First-principles data

DFT-PBE gives the S-bridged dimer H2N–Si–S–Si(O)–OH (strain ε = −0.5%) a steric and strain contribution to the energy of 0.88 eV per dimer. DFT-PBE gives the NC-Si-Si-F surface dimer (ε = +1%) a steric and strain contribution to the energy of 0.36 eV per dimer and an ionization energy (IE) of 7.61 eV. DFT-PBE predicts that the −0.5%-strained H3C–Si–Si–CH3 dimer configuration has a steric and strain contribution to the energy of 0.25 eV per dimer and an ionization energy (IE) of 3.69 eV. DFT-PBE predicts that the oxygen-bridged dimer F–Si(NH)–O–Si–OCH3 has a steric and strain contribution to the energy of 0.58 eV per dimer and an ionization energy (IE) of 4.52 eV.